Computed values

* MgCoF5 (C2/c), neutral Co vacancy, 28-atom cell: r2SCAN+rVV10 (remark: not the ground state) total spin moment per cell 15 μB, largest single-site spin moment (m_max) 3.380 μB
* SrZrSe3 (strontium zirconium selenide) (Pnma, orthorhombic), (010) facet, 7.9 Å thick film: vdW-DF-cx (remark: doubtful: it includes the strain energy of another functional's geometry) surface energy per unit area 0.8 J m-2